DFT results

Within LDA, Hf2TaSe3Te3 [P3m1, no. 156] is found to have a density of states within about 0.4 eV of the Fermi level of 0.372 states/eV per atom. Within SOGGA, Sc substituting for Ca in CaYPd4In2 [P-6m2] (1 in 4) is found to have a density of states within about 0.4 eV of the Fermi level of 0.540 states/eV per atom. Within LDA, a neutral Cu-on-In antisite in CaCuIn [P31m] (27-atom cell) is found to have a density of states within about 0.4 eV of the Fermi level of 0.558 states/eV per atom. Ti3Zn3N [Fd-3m, no. 227] was studied in AM05, where its density of states within about 0.4 eV of the Fermi level equals 0.730 states/eV per atom.